Calculated properties

| crystal | symmetry | method | net magnetization [μB per atom] |
|---|---|---|---|
| NiCu6Zn8 | Pm-3m | r2SCAN | 0.00 |